Simulation summary

formula, space group, method, result
As4Ba3Ca2, C2/m, r2SCAN+rVV10, computed E_gap 0.00 eV
CoO8Rh2Te, Cmmm, HSE06, magnitude of the largest Co magnetic moment within atomic spheres 2.99 Bohr magnetons; magnitude of the largest O magnetic moment within atomic spheres 0.37 Bohr magnetons; magnitude of the largest Rh magnetic moment within atomic spheres 0.27 Bohr magnetons
CsLiSe3Th, Cmcm, r2SCAN+rVV10, avg. Bader charge (Cs) 0.80 e; avg. Bader charge (Li) 0.87 e; avg. Bader charge (Th) 2.24 e; avg. Bader charge (Se) -1.30 e
Bi3Pd2, R-3c, r2SCAN+rVV10, 11 component of the elastic stiffness tensor in Voigt notation 110 GPa; 12 component of the elastic stiffness tensor in Voigt notation 81.4 GPa; 13 component of the elastic stiffness tensor in Voigt notation 70.6 GPa; 33 component of the elastic stiffness tensor in Voigt notation 94.4 GPa; 44 component of the elastic stiffness tensor in Voigt notation 3.3 GPa; 14 component of the elastic stiffness tensor in Voigt notation 3.6 GPa
CrO4Sb, P21/c, r2SCAN+U, magnetic moment 0.00 Bohr magnetons per atom
C10La4Y, Fmmm, r2SCAN, ħω_p 5.25 eV; √⟨v_F²⟩ 7.45 ×10⁵ m/s; ρλ 14.2 ×10⁻¹⁶ Ω m²; smallest intraband plasma frequency 4.53 eV; highest plasma frequency ωp in any direction 6.11 eV; ρ × λ (best axis) 10.5 ×10⁻¹⁶ Ω m²
Hf3MnSb2Zr3, P-62m, r2SCAN, heat of formation -0.45 eV atom⁻¹
HMnO5P, P-1, r2SCAN+U, width of the fully spin-polarized energy window below the VBM 0.06 eV; fully spin-polarised energy range at the bottom of the conduction band 1.11 eV
ordered Sr0.25Ca0.75Se, P4/mmm, r2SCAN+rVV10, shear modulus G 35.1 GPa; Young's modulus (Y) 85.9 GPa; Poisson's ratio 0.22; volumetric mass density 4.03 g/cc; bulk modulus −V(∂P/∂V) 51.7 GPa; universal anisotropy 0.48
Tl-1212 Cu2O7Sr2TlY, -, r2SCAN shifted to the HSE06 gap, refractive index perpendicular to the c axis at 589 nm 2.61; refractive index nc at 589 nm 2.39
C12H20Ca2CuN6O22, P-1, r2SCAN+U+rVV10, nearest-neighbour O–H distance 0.97 angstrom; nearest-neighbour C–H distance 1.08 angstrom; nearest-neighbour C–O distance 1.23 angstrom; nearest-neighbour O–N distance 1.24 angstrom; nearest-neighbour C–N distance 1.32 angstrom; nearest-neighbour Cu–O distance 1.97 angstrom
CdNa2O2, P21/c, r2SCAN + spin-orbit coupling, spin-orbit-induced spin splitting in the valence band 0.00 meV; valence-band spin-splitting constant 0.00 eV Å; spin-splitting energy ΔE (CB) 0.00 meV; CB spin-splitting coefficient α 0.00 eV Å